First-principles data

| compound | space group | case | method | result |
|---|---|---|---|---|
| FeCo2Al3 intermetallic | P4/mmm | - | r2SCAN | DOS within ~0.4 eV of EF 0.496 states/eV per atom; spin polarisation in the vicinity of the Fermi level -47.02 %; maximum local spin moment 0.626 Bohr magnetons |
| Cs5AuO2Te | P4/mmm | +1.5% uniaxial strain along [001] | r2SCAN | calculated band-gap energy 1.4 eV |
| scandium indium aluminum nitride (Sc4InAl2N7) | R-3m | - | SevenNet-0+D3(BJ) (machine-learned potential) | lowest zone-centre optic mode frequency (negative when imaginary) 79.08 1/cm |
| calcium lithium arsenide (CaLi4As2) | C2/m | constrained to the CaLi4P2 lattice | PBEsol | hole conductivity effective mass (directional harmonic mean) 0.329 m_0 |